| Compound | Symmetry | Case | Theory | Remark | Result |
|---|---|---|---|---|---|
| gas-phase electron-impact dissociative ionization e + SbCl₂I → SbCl₂⁺ + I + 2e | - | - | CCSD(T)//ωB97X-D3(BJ) | not checked against measurements | thermochemical threshold energy at 0 K 10.37 eV |
| amorphous SiO2 with 4.1 OH per nm² | - | reaction OH* + Si(OH)(OtBu)3 → C12H27O4Si* + H2O (Si(OH)(OtBu)3 = tris(tert-butoxy)(hydroxy)silane), 1.45 nm² cell | rev-vdW-DF2//r²SCAN+rVV10 | r2SCAN+rVV10 missed its lab check on barriers; one patch of a glass that a learned potential made; the slab has a lower form | activation barrier (from the adsorbed state) 1.49 eV; transition-state energy (relative to the separated reactants) 0.05 eV |
| bare Cu(100) surface | - | ordered monolayer of the thiol C2H6S (R-SH → RS* + ½ H2, R = ethyl), 5.26 molecules/nm², 2 per cell | BEEF-vdW on rev-vdW-DF2 geometries | not checked against measurements; without the metal adatoms that real thiolates bind | reaction energy per molecule (from the uncoated surface and the gas, negative if favourable) -1.02 eV |
| complexation equilibrium [Cu(H₂O)₄]⁺ + C₄H₄NO₂⁻ ⇄ [Cu(C₄H₄NO₂)(H₂O)] + 3 H₂O in water | - | ligand, in any protonation state: succinimidate | ωB97M-V/C-PCM//B3LYP-D4 with no outer waters | the same calculation in ωB97M-V/SMD missed its lab check | log10 of the binding constant at 25 °C 12.9 |
| Ga-doped layered hexagonal Al₀.₇₅Sc₀.₂₅N (16.7% of cation sites, layers held flat) | - | epitaxially strained to the (0001) plane of the wurtzite phase at +1% biaxial strain, single Al₂₈Sc₁₂Ga₈N₄₈ SQS | DFT-r2SCAN | not checked against measurements | lattice constant a 3.264 Å; lattice constant c 4.526 Å |
| clean Ru(0001) surface | - | reaction [C6H13S]* + RuO4 → [C6H13S]ORuO3* at a full inhibitor layer of hexanethiol (bound by HexSH → C6H13S* + ½ H2; 5.7 per nm²), surface cell area 1.57 nm², p = 10 Pa | transition-state theory on r²SCAN+rVV10 | not checked against measurements; each molecule is taken to wait as the bound ion; from a constrained structure, not a true saddle; the adsorbed precursor is ionized, so this holds only at about one per cell; the top may be a constrained point on the way into the layer; with estimated vibrations | Arrhenius activation energy of the reaction from the adsorbed state (250 °C) 0.67 eV; log10 of the prefactor of the reaction from the adsorbed state in s⁻¹ (250 °C) 12.1; log10 of the rate constant of the reaction from the adsorbed state in s⁻¹ (250 °C) 5.6 |
| MoF₆ on the mono-H-terminated diamond(100)-(2×1) surface, one H per dimer atom | - | molecular adsorption, coverage 0.99 nm⁻² | HSE06-D3//r²SCAN+rVV10 | not checked against measurements; the program warned about an electronic state; the gap nearly closes, so it's sensitive to the cell and method | adsorption energy (negative if bound) -0.41 eV |
| Pca2₁ HfO₂ with Al on 6.25% and V on 6.25% of the cation sites | - | zero stress, single Hf₂₈Al₂V₂O₆₄ SQS, single domain, axis 1 ∥ long axis, axis 3 ∥ P (fluorite reference) | DFT-r2SCAN | not checked against measurements | piezoelectric constant d33,f of a clamped film (along c) -7.06 pm/V |
| the aqueous cleavage of the Si-O bond of Si(OH)2F-OSiH3 (a cluster model of SiO2) by OH⁻ | - | 2 further explicit waters, etchant at 1 mol/L, associative path | ωB97M-V/C-PCM//B3LYP-D4 | this method missed its lab check | Gibbs energy of the reactant complex relative to the separated reactants (25 °C) -44.5 kJ/mol; Gibbs energy of the first transition state relative to the separated reactants (Si-O forms, 25 °C) 6.3 kJ/mol; Gibbs energy of the intermediate relative to the separated reactants (adduct, 25 °C) -48.5 kJ/mol; Gibbs energy of the second transition state relative to the separated reactants (Si-O breaks, 25 °C) -15.1 kJ/mol; Gibbs energy of the product complex relative to the separated reactants (25 °C) -44.0 kJ/mol |
| amorphous mixed oxide of indium, gallium and zinc in the atomic proportions 3:1:1 | - | In atom (neighbours O at 2.03, 2.15, 2.16, 2.16, 2.38 and 2.55 Å; nearest metal Zn at 3.00 Å; 2.77 Å from the defect) at interstitial H (charge +1; as a hydroxyl; nearest metals In at 2.6 Å, In at 2.6 Å, In at 2.8 Å, In at 2.9 Å and In at 3.1 Å) | DFT-r2SCAN | such values missed their lab check, which had only other elements; a learned potential made the glass | quadrupole coupling C_Q of ¹¹⁵In -305 MHz; field-gradient asymmetry η 0.68 |
| neutral K atom interacting with a neutral I atom in vacuum | - | lowest state identified, negative values mean the iodine end is negative | scalar-relativistic r²SCAN | - | dipole moment (1.2 Å apart) -0.38 D; dipole moment (1.3 Å apart) -0.67 D; dipole moment (1.4 Å apart) -0.13 D; dipole moment (1.5 Å apart) -0.59 D; dipole moment (1.6 Å apart) -1.55 D; dipole moment (1.8 Å apart) -4.35 D |
| 4H-SiC | - | Bᵢ, 4H polytype, charge +3, atom: C with 1 B at 1.74 Å and 4 Si at 1.93 to 2.05 Å, 1.7 Å from the defect | DFT-r2SCAN | - | Bader charge of C (ground state) -2.74 e; change in the Bader charge of C (from the perfect crystal) -0.01 e |
| tetragonal Ti₂N | P4₂/mnm, no. 136 | Co diffusion by exchange with a vacancy, replacing titanium, with a titanium-site vacancy as its partner | HSE06 on r²SCAN geometries | not checked against measurements; a hybrid on so coarse a k-mesh is unreliable in a metal; activation energies built on it missed their lab check | migration barrier (in all three dimensions) 2.32 eV |
| tetragonal WSi₂ | I4/mmm, no. 139 | randomly located nitrogen interstitial defects (N_i), N_defects/N_sites = 5.8/100 | DFT-PBEsol | - | density of states at the Fermi level 0.14 states/(eV atom) |
| Si vacancy on Ni/Si-terminated fluorite NiSi2(331) | - | unreconstructed surface, lowest-energy termination | r²SCAN + transition-state theory with r²SCAN vibrations | this method missed its lab check on pure metals' adatoms; this ideal face wouldn't be stable in equilibrium | log10 of the defect's own diffusion coefficient in cm²/s at 300 °C (along [-110]) -10.4 |
| gaseous InMe3(OH2) | - | name: aquatrimethylindium | ωB97M-V without VV10//ωB97X-D3(BJ) | - | dipole moment 2.85 D |
| AlN(101̄0) passivated with NH₂ on Al and H on N, one on each top-layer atom | - | reaction N-H* + SiH2Cl2 → N-SiH2Cl* + HCl (first ligand exchange), A = 0.93 nm² per surface cell | ωB97M-V//r²SCAN+rVV10 | r2SCAN+rVV10 missed its lab check on barriers; a barrierless path may exist; a higher saddle may lie on the way; the saddle may be that of another motion | activation barrier (from the adsorbed state) 1.28 eV; transition-state energy (relative to the separated reactants) 0.27 eV; reverse barrier (from an intermediate) 1.52 eV; overall barrier (largest rise from any state to a later one, desorption included) 1.28 eV |
| Ta(CH3)3Cl adsorbed on Si-terminated TaSi2(10-12) | - | - | rev-vdW-DF2 | some starts fell apart, so it may be short-lived | net Bader charge on the adsorbate -0.39 e; work function change on adsorption (one adsorbate per 1.53 nm²) -0.12 eV; highest harmonic wavenumber of the adsorbate 3017 cm-1 |
| 180° DW parallel to (112̄0) in R3c LiNbO₃ | - | Y wall, (0001) biaxial strain ε = +2% | r²SCAN+rVV10 | not checked against measurements | wall energy 160 mJ/m²; barrier for the whole wall to move one step 37.9 mJ/m²; field that removes the barrier for the whole wall to move at 0 K 3.0 MV/cm; change in polarization across the wall 158.5 μC/cm²; expansion across the wall -4 pm; largest Bloch-like polar displacement in the wall 0.04 Å |
| stack of 7 MoSe₂ monolayers arranged as AbA BcB CaC AbA BcB CaC AbA | - | stacking listed bottom to top, anions in uppercase | r²SCAN+rVV10 | - | lattice constant (fixed at the lone layer's) 3.302 Å; electrostatic potential step (vacuum above minus below) -298.7 mV; out-of-plane 2D polarization (positive upward) -2.645 pC/m |
| cubic CoSi | P2₁3, no. 198 | - | DFT-r2SCAN | not checked against measurements | bulk ballistic conductance per area at 300 K (along [111]) 0.0674 ×10¹⁵ S/m² |
| electron-induced heterolytic cleavage GeH₃(SH) → GeH₂(SH)⁺ + H⁻ in the gas phase | - | - | PBE0-D3(BJ)//ωB97X-D3(BJ) | not checked against measurements | thermochemical threshold energy at 0 K 10.10 eV |
| NiAs-type NbS | - | - | PBEsol + Boltzmann transport with electron-phonon scattering | the same calculation in r2SCAN missed its lab check on Hall coefficients for a constant mean free path; the lattice has imaginary phonons at 295 K in one or more functionals; may not be converged | ordinary weak-field Hall coefficient at 295 K (negative if electron-like) (field along a) -1.54 ×10⁻¹⁰ m³/C; ordinary weak-field Hall coefficient at 295 K (negative if electron-like) (field along c) -0.790 ×10⁻¹⁰ m³/C; ordinary weak-field Hall coefficient at 295 K (negative if electron-like) (averaged over directions) -1.29 ×10⁻¹⁰ m³/C; phonon-limited Hall mobility at 295 K (from the means over directions) 3.8 cm²/(V s) |
| TiCl4 adsorbed on bare zinc-blende ZnS(110) | - | molecular adsorption, coverage 0.82 nm⁻² | r²SCAN+rVV10 | - | net Bader charge on the adsorbate -0.16 e; vacuum level shift on adsorption 0.18 eV |
| gas-phase protolysis CuCl + (CH3)3CNH2 → Cu((CH3)3CNH) + HCl | - | - | ωB97M-V//ωB97X-D3(BJ) | this method missed its lab check on transition metals' reaction enthalpies | reaction enthalpy at 298 K 140.7 kJ/mol; Gibbs energy of reaction at 100 °C and 1 bar 142.2 kJ/mol; Gibbs energy of reaction at 200 °C and 1 bar 142.8 kJ/mol; Gibbs energy of reaction at 300 °C and 1 bar 143.4 kJ/mol; Gibbs energy of reaction at 400 °C and 1 bar 143.9 kJ/mol |
| S_Se in a puckered SnSe single layer without substrate | - | - | r²SCAN+rVV10 | a lower bound, as the guest's own compounds aren't counted; not checked against measurements | formation energy when neutral (Sn-rich, with S from α-S) -0.74 eV; formation energy when neutral (Se-rich, with S from α-S) -0.09 eV |
| interstitial F at the (101) twin boundary in MnP-type NiSi | - | one solute atom per 1.01 nm² | DFT-PBEsol | not checked against measurements; the fracture surfaces are metastable | Rice-Wang change in the work of separation per solute atom (negative if embrittling) (solute left where the cleavage finds it) -2.71 eV |
| amorphous mixed oxide of indium, gallium and zinc in the atomic proportions 1:3:6 | - | Zn atom (neighbours O at 1.96, 2.00, 2.12 and 2.16 Å; H at 1.72 Å; nearest metal Zn at 3.16 Å; 1.72 Å from the defect) at interstitial H (charge 0; as H on metal; nearest metals Zn at 1.7 Å, Zn at 1.7 Å, Ga at 2.5 Å, Zn at 2.9 Å and In at 3.4 Å) | LAK on r²SCAN geometries | a learned potential made the glass; the structure isn't a minimum in HSE06; this form is never the stable one in HSE06 | net s spin on the atom (in its PAW sphere) -0.002 electrons; net p spin on the atom (in its PAW sphere) 0.018 electrons; net d spin on the atom (in its PAW sphere) 0.051 electrons |
| gaseous MoCl2(OMe)⁻ | - | quintet, anion of: dichloro(methoxo)molybdenum | ωB97X-D3(BJ) | - | Mo-Cl distance (center to ligand) 2.416 Å; Mo-O distance 1.968 Å; Cl-Mo-Cl angle 147 degrees; smallest Cl-Mo-O angle 96 degrees; largest Cl-Mo-O angle 117 degrees |
| amorphous In-Ga-Zn oxide (In:Ga:Zn = 1:1:2) | - | In atom (bonded to 6 O; 2.70 Å from the defect) at interstitial H (charge -1; as a hydroxyl; nearest metals Ga at 2.5 Å, In at 2.7 Å, Ga at 2.8 Å, In at 3.0 Å and Zn at 3.1 Å) | HSE06 on r²SCAN geometries | such values missed their lab check, which had only other elements; a learned potential made the glass; the structure isn't a minimum in HSE06; metals trap two of the electrons, and in HSE06 such forms are almost never as stable as charge +1; includes a lasting rearrangement of the glass | quadrupole coupling C_Q of ¹¹⁵In 185 MHz |
| amorphous mixed oxide of indium, gallium and zinc in the atomic proportions 1:2:1 | - | O atom (bonded to 2 In and 1 Ga; 3.76 Å from the defect) at an O vacancy (charge +2; the missing O was bonded to 1 In and 2 Ga; nearest metals In at 1.8 Å, Ga at 2.1 Å, Ga at 2.9 Å, Zn at 3.2 Å and Ga at 3.3 Å) | LAK on r²SCAN geometries | such values missed their lab check; a learned potential made the glass | quadrupole coupling C_Q of ¹⁷O 6.14 MHz |
| near-interface V_N, Si₃N₄ on the polar faces of GaN | - | 3.9 Å into the GaN from interface 1, the Ga face, (0001), of GaN against Si3N4, total charge +2, reaction: H in the N vacancy → the vacancy + H on a nearby anion | r²SCAN + harmonic transition-state theory | one path at one site in one model; a higher saddle may be missing; the products have a lower arrangement; only H's modes are counted; no tunnelling; not checked against measurements | kinetic isotope effect on the reverse rate, hydrogen over deuterium (at 125 °C) 4.9; kinetic isotope effect on the reverse rate, hydrogen over deuterium (at 400 °C) 2.7 |